DFT results

compound & space group & system & method & remark & result \\
\hline
gas-phase silylation Ni(CH2CHCH2)Cp + Si2H6 → Ni(SiH3)Cp + SiH3CH2CHCH2 & - & - & PBE0-D3(BJ)//ωB97X-D3(BJ) & not checked against measurements & H(TS) − H(separated reactants) at 298 K on the triplet (S = 1) surface 76.7 kJ/mol \\
Cl in place of one Ru atom 0.3 Å below the Ru(10-11) surface & - & Cl relaxes off the site & BEEF-vdW on rescaled rev-vdW-DF2 geometries & the same calculation in rev-vdW-DF2 missed its lab check on pure metals & E$_f$(Cl_Ru) vs. HCl(g) − 0.5 H$_2$(g) and solid Ru -0.37 eV; E$_{segr}$ from a like site at 4.4 Å depth to this site (negative if exothermic) -4.88 eV \\
the reaction MoO2Cl2* → MoO2Cl* + Cl* on Mo(110) precovered with 3.6 C2H5 per nm² & - & 1.12 nm² cell & rev-vdW-DF2 & this method missed its lab check on clean surfaces' barriers; no saddle, and the path may rise further & apparent activation energy along the proposed path, relative to the reactant in the gas phase -4.33 eV \\
otherwise H-terminated Ge(110) & - & reaction SiHCl3(g) → SiCl3* + H* (dissociative adsorption) at two bonded surface atoms (bare Ge and bare Ge), 1.36 nm² slab cell & RPBE//r2SCAN+rVV10 & not checked against measurements & pre-reaction adsorption energy, negative when bound 0.30 eV; reaction energy with the separated reactants as the zero of energy, to the product -0.45 eV \\
Ta & #229 & Rh_Ta at the 1/2⟨111⟩ edge dislocation, b = 1/2⟨111⟩, line direction ⟨112⟩, slip plane (110), defect spacing of 8.0 Å along the line & DFT (PBEsol) & - & distance between Rh and its closest neighboring atom at the core 2.51 Å; Löwdin Q(Rh), core site 0.25 e; core-centre distance of the minimum-energy site 1.2 Å; percentage excess in Voronoi volume at its preferred site in the pristine core -3.2 % \\
amorphous indium gallium zinc oxide with an atomic ratio of In:Ga:Zn = 1:3:2 & - & O atom (neighbours Ga at 1.85 Å (which has 4 O), Ga at 1.87 Å (4 O), Zn at 2.02 Å (4 O)), lower-energy rearrangement of defect-free quenched sample 1, with a broadening of 1 eV, photon energies calibrated to the peak measured for ZnO & LAK with a full core hole on r2SCAN geometries & such values missed their lab check; a learned potential made the glass & O K-edge onset energy (σ = 0.25 Mb) 532.68 eV; O K-edge XAS centroid (528–548 eV) 538.38 eV; O K-edge XAS peak position (1st of 2 peaks) 535.2 eV; position of the 2nd of 2 oxygen K-edge absorption peaks 543.9 eV \\
vapor-phase oxidative addition (OA) step RhCl(PF₃)₂ + SiH₂Cl₂ → RhH(SiHCl₂)Cl(PF₃)₂ & - & - & r2SCAN-D4//ωB97X-D3(BJ) & the same calculation in ωB97M-V missed its lab check on transition metals' reaction enthalpies & H(products) − H(reactants) at 298 K -104.7 kJ/mol \\
bare Cu(100) surface & - & surface Cu atom (bonded to 8 Cu, and to Si of the adsorbate; 0.1 Å above the adsorbate-free surface's top heavy atom; one of 2 alike) beside the adsorbed product of the step SiMe3(NMe2) → SiMe3* + NMe2*, coverage 0.99 × 10¹⁴ cm⁻² & r2SCAN+rVV10 & the product may have lower forms & d$_{min}$(Cu–Cu) 2.43 Å; longest Cu–Cu bond 2.57 Å; Cu–Si bond length to the adsorbate 2.56 Å \\
non-crystalline Al$_2$O$_3$ with 7.2 surface OH groups per square nanometer & - & reaction O-H* + Ru(tmm)(CO)3 → O-Ru(CO)3(tmm·H)* (Ru(tmm)(CO)3 = tricarbonyl(trimethylenemethane)ruthenium), 1.11 nm² periodic slab, gas held at 10 Pa & transition-state theory on optB88-vdW//r2SCAN+rVV10 & r2SCAN+rVV10 missed its lab check on sticking probabilities; a lower path may exist; one patch of a glass that a learned potential made; the slab has a lower form; with estimated vibrations & log10 of the rate constant from the adsorbed state in s⁻¹ at 250 °C 3.4 \\
bare W(110) surface & - & C atom (bonded to 2 H, O and C) of intact adsorbed BuOH, coverage 0.88 × 10¹⁴ cm⁻² & r2SCAN ΔSCF on r2SCAN+rVV10 geometries & its lab check passed, but had no case like this & C 1s BE (vs. E$_F$, one-point calibration to experiment) 286.70 eV \\
bare (0001) β-Si$_3$N$_4$ & - & O atom (in C2H3O; bonded to C, and to Si of the surface) of reacted acetic acid (split into C2H3O (on N and Si) and OH (on Si)), coverage 0.67 × 10¹⁴ cm⁻² & r2SCAN ΔSCF on r2SCAN+rVV10 geometries & its lab check passed, but had no case like this; the surface is metastable, as it has a lower form; other products may be lower; less sure, as electrons probably drifted into a level that the hole pulls down & O 1s core-electron binding energy (CEBE) from the adsorbate-free substrate's vacuum level on a scale anchored to one measured line 538.98 eV \\
SiH$_3$SiH$_2$ on Ir(111) with 7.8 preadsorbed Si atoms per nm² & - & simulation cell of 1.03 nm² in the surface plane & rev-vdW-DF2 & - & shortest Si-Si bond length at the adsorbate/surface interface 2.34 Å; longest Si-H bond length in the adsorbate 1.50 Å; Si–Si bond distance in the adsorbate 2.36 Å \\
gas-phase ion-pair formation e⁻ + MgH(tBu) → MgH⁻ + tBu⁺ + e⁻ & - & - & PBE0-D3(BJ)//ωB97X-D3(BJ) & not checked against measurements & thermodynamic threshold (T = 0 K) 7.78 eV \\
InGaZnO4 & P2/m & vacancy of Ga, Ga and Zn ordered in rows, charge 0, spin 1/2, about C1 symmetry, nucleus: In with 6 O at 2.12 to 2.34 Å, 2.34 Å from the atom with the most spin & HSE06 hybrid DFT & the state is in doubt & C$_Q$(¹¹⁵In) 215 MHz; η$_{EFG}$ 0.41; local spin population from Voronoi analysis 0.008 electrons; s-orbital spin population in the atom's PAW sphere -0.001 electrons; local p-channel spin population (PAW-sphere projection) 0.004 electrons; d-orbital spin population in the atom's PAW sphere 0.007 electrons \\
non-crystalline SiO$_2$ with 4.1 surface OH groups per square nanometer & - & reaction [C2H2N3]* + Ru(tmm)(CO)3 → [C2H2N3]Ru(tmm)(CO)2* + CO (Ru(tmm)(CO)3 = tricarbonyl(trimethylenemethane)ruthenium) at a full inhibitor layer of 1,2,4-triazole (bound by triazole + OH* → C2H2N3* + H2O; 3.4 per nm²), less one molecule per cell,, 1.45 nm² periodic slab, gas held at 10 Pa & transition-state theory on HSE06-D3(BJ)//r2SCAN+rVV10 & not checked against measurements; from a constrained structure, not a true saddle; one patch of a glass that a learned potential made; the slab has a lower form; with estimated vibrations & activation energy of the reaction from the adsorbed state, from the local Arrhenius slope at 250 °C 2.02 eV; log10 of the rate constant from the adsorbed state in s⁻¹ at 250 °C -6.7; log10 of the rate constant of the reverse reaction in s⁻¹ at 250 °C 3.1; log10 of the probability of reaction per gas-surface collision at 250 °C -18.7 \\
gas-phase ion-pair formation e⁻ + MoPhF5 → MoF5⁻ + Ph⁺ + e⁻ & - & - & r2SCAN-D4//ωB97X-D3(BJ) & not checked against measurements & thermodynamic threshold (T = 0 K) 7.01 eV \\
(001)-oriented SrRuO$_3$/P4mm-BaTiO$_3$/SrRuO$_3$ heterostructure with SrO-terminated electrodes under short-circuit boundary conditions & - & monodomain ferroelectric of 21 cation planes with TiO$_2$ terminations, cubic-perovskite-type SrRuO$_3$ epitaxially strained to it, atomically sharp interfaces & PBEsol on r2SCAN+rVV10 geometries & the same calculation in r2SCAN+rVV10 missed its lab check; a band edge may be pinned at the Fermi level; includes any change in the interface's bonding & change in the interfacial barrier E$_C$ − E$_F$ on ferroelectric switching (P away from minus toward the electrode) 0.77 eV \\
amorphous indium gallium zinc oxide with an atomic ratio of In:Ga:Zn = 4:2:3 & - & In atom (with a share of the trapped electrons; neighbours O at 2.15, 2.29 and 2.39 Å; nearest metal Zn at 2.67 Å; 1.36 Å from the defect) at an O vacancy (charge 0; the missing O was bonded to 1 In, 1 Ga and 1 Zn; nearest metals In at 1.4 Å, Zn at 1.9 Å, Zn at 2.7 Å, Ga at 3.1 Å and In at 3.4 Å) & LAK ΔSCF on r2SCAN geometries & not checked against measurements; a learned potential made the glass & ΔE$_B$(In 3d) with respect to the pristine-film In average -0.23 eV \\
the gas-phase reaction Si(OEt)4 → SiH(OEt)3 + MeCHO & - & - & PBE0-D3(BJ) & - & imaginary frequency of the transition state (absolute value) 488 1/cm; C-H distance of the breaking bond at the TS 1.575 Å; Si-O distance of the breaking bond at the TS 2.106 Å; d(Si-H) of the forming bond in the transition state 1.582 Å \\
tetragonal (P42/nmc) ZrO2 with uncompensated vacancies on 1.56% of the O sites & - & clamped to the polar phase's (001) plane at -2% biaxial strain, in its own lowest orientation, Zr32O63 cell & r2SCAN+rVV10 & - & mean Born charge of zirconium 5.43 e; mean Born charge of oxygen -2.76 e \\
gaseous Sb(OH)3⁻ & - & doublet, anion of: trihydroxoantimony & ωB97X-D3(BJ) & - & Sb Hirshfeld charge 0.11 e; lowest charge on any coordinated OH group from Hirshfeld population analysis -0.42 e; highest sum of O and H Hirshfeld charges within one hydroxo ligand -0.30 e; integrated spin density on the Sb atom (Hirshfeld partitioning) 0.81; minimum Hirshfeld N$_α$ − N$_β$ for one hydroxo ligand 0.06; maximum spin population on an individual hydroxide ligand from Hirshfeld analysis 0.07 \\
N on Te's site beside a vacancy of Te in the same plane in free-standing monolayer 2H-MoTe2 & - & - & r2SCAN+rVV10 + SOC & such values missed their lab check & ε(+/0) − E$_v$ -0.27 eV; E$_c$ − ε(+/0) 1.31 eV; (+1/0) charge transition level relative to the vacuum level -5.21 eV; ε(0/−) − E$_v$ 0.42 eV; E$_c$ − ε(0/−) 0.62 eV; (0/-1) charge transition level relative to the vacuum level -4.53 eV \\
aqueous cleavage of the Si-O bond of SiF3-OPO(OH)2 (a cluster model of phosphosilicate glass) by F⁻ & - & 3 extra explicit H2O, [etchant] = 1 M, associative pathway & ωB97M-V/SMD//B3LYP-D4 & this method missed its lab check; the change with temperature is unreliable & ΔG‡ at 80 °C (maximum rise in G from the reactants or any prior on- or off-path minimum) 37.7 kJ/mol; common logarithm of the transition-state theory (TST) rate per bond per second in 1 molar etchant at 80 °C 7.3 \\
H-saturated 4H-SiC(0001) & - & neutral Al atom on Si's site, 0.98 nm² slab cell & r2SCAN+rVV10 & - & Bader charge of the Al atom (in the top atomic layer) 2.36 e; Bader charge of the Al atom (in the third atomic layer) 2.40 e; Bader charge of the Al atom (in the fifth atomic layer) 2.40 e; Bader charge of the Al atom (in the top atomic layer, without that site's H) 2.34 e \\
*Al(CH$_3$O)I$_2$ → *AlI$_2$ + *CH$_3$O on the Al-terminated (110) facet of Al$_3$Ta & - & - & harmonic transition-state theory on RPBE//rev-vdW-DF2 & a stray imaginary mode, so a lower structure may lie near & log10 of the forward rate coefficient in s⁻¹ at 200 °C 3.8; log10 of the forward rate coefficient in s⁻¹ at 300 °C 5.5; log10 of the forward rate coefficient in s⁻¹ at 400 °C 6.6; log10(k$_{rev}$/s⁻¹) at 300 °C, per site at unit coverages 10.5; base-10 logarithm of the reactive sticking coefficient at 300 °C 0.0 \\
isolated K⁰–Au⁰ atom pair & - & lowest electronic state located, positive if the negative end points away from Au & scalar-relativistic r2SCAN & - & μ at 2.2 Å separation -7.03 D; μ at 2.4 Å separation -7.64 D \\
non-crystalline TiO$_2$ with 4.1 surface OH groups per square nanometer & - & reaction MoCl5 → MoCl4* + Cl* (with one of the surface's O pulled off it and onto the Mo), 1.46 nm² periodic slab, gas held at 10 Pa & transition-state theory on optB88-vdW//r2SCAN+rVV10 & r2SCAN+rVV10 missed its lab check on sticking probabilities; a higher saddle may lie on the way; includes a surface proton's move; one patch of a glass that a learned potential made; other bonds change too & activation energy of the reaction from the adsorbed state, from the local Arrhenius slope at 250 °C 0.10 eV; log10 of the rate constant from the adsorbed state in s⁻¹ at 250 °C 11.7; log10(r$_{fwd}$ / s⁻¹) per site at 250 °C, reverse reaction neglected 4.1 \\
conversion of adsorbed CHCHCHCHCHO and adsorbed oxygen into adsorbed CHCHCHCHCO and adsorbed OH on Co(0001) & - & - & rev-vdW-DF2 & not checked against measurements & ΔE of reaction with adsorbates at infinite separation 0.11 eV \\
gaseous InClBr2⁻ & - & doublet, anion of: dibromochloroindium & ωB97X-D3(BJ) & - & energy of zero-point vibrations 0.058 eV \\
CH$_3$N(ads) → CH$_3$(ads) + N(ads) on the Ni(111) surface & - & - & r2SCAN+rVV10//rev-vdW-DF2 & the same calculation in rev-vdW-DF2 missed its lab check & reaction barrier measured from the adsorbed reactant 1.70 eV \\
the aqueous oxidation of the Si-H bond of Si(OH)2F-H by HO2⁻ & - & 3 further explicit waters, etchant at 1 mol/L, multistep oxidation & r2SCAN-D4/SMD//B3LYP-D4 & this method missed its lab check; the change with temperature is unreliable & common logarithm of the transition-state theory (TST) rate per bond per second in 1 molar etchant at 80 °C 8.0 \\
amorphous indium gallium zinc oxide with an atomic ratio of In:Ga:Zn = 1:2:1 & - & O atom (bonded to 3 In and 1 Zn; 3.80 Å from the defect) at an O vacancy (charge +2; the missing O was bonded to 1 In, 1 Ga and 1 Zn; nearest metals Zn at 2.1 Å, Ga at 2.7 Å, In at 2.9 Å, Zn at 3.4 Å and Ga at 3.5 Å) & r2SCAN meta-GGA & not checked against measurements; a learned potential made the glass; includes a lasting rearrangement of the glass; without the cell's charged background, about 0.2 eV higher per unit of positive charge; with the core hole its sign may differ & initial-state O 1s binding energy relative to the average for oxygen in the defect-free film 0.39 eV; O 1s binding energy shift without final-state effects, relative to the same atom in the absence of the defect 0.12 eV \\